Computed values

compound & space group & method & energy of formation [eV/atom] \\
\hline
CsMgH3 & R-3m & SevenNet-0 (machine-learned potential) & -0.27 \\